| Compound | Symmetry | Case | Functional | Minimum over directions of the phonon-limited resistivity ρ at room temperature (r2SCAN, with SOC correction if any) [μΩ cm] | Ratio of worst-direction to best-direction resistivity in r2SCAN, after any SOC correction | Electrical resistivity due to phonon scattering at 77 K in the Ziman approximation, using r2SCAN with any correction for spin-orbit interaction [μΩ cm] | Phonon-limited TCR at room temperature (r2SCAN, including any SOC correction) [% per K] | Electron transport relaxation time τ_tr at room temperature (Drude model, r2SCAN, incl. any SOC correction) [fs] | Drude plasma frequency from r2SCAN, SOC-corrected where applicable [eV] |
|---|---|---|---|---|---|---|---|---|---|
| RhZn | Pm-3m | spin-orbit: if heavy | r2SCAN | 4.70 | 1.00 | 0.84 | 0.354 | 19.6 | 7.30 |